With HISS, we obtain for TiMoSSe3 (P3m1) (+1.6% biaxial strain in the (0001) plane, other dimensions held) (remark: doubtful) a theoretical band gap E_g of 0.27 eV. Calculations on MgHg4S4Se (R3m) (+1.6% biaxial strain in the (0001) plane) with PBEsol+D3(BJ) yield a total energy per atom referenced to zero strain of 3.292 meV per atom and a mean in-plane stress σ_∥ (positive = tensile) of 1.341 GPa. With DFT-r2SCAN, we obtain for Mg3Zn4S5Se2 (R3m) (+3.6% shear strain between [0001] and [11-20]) a total energy per atom referenced to zero strain of 1.715 meV per atom and a shear stress component of 0.698 GPa. With DFT-r2SCAN, we obtain for zincblende InP (F4̄3m) (+1.2% shear strain between [110] and [001]) a theoretical band gap E_g of 1.00 eV. In the lab, unstrained InP (F-43m) shows a band gap of 1.35 eV (300 K).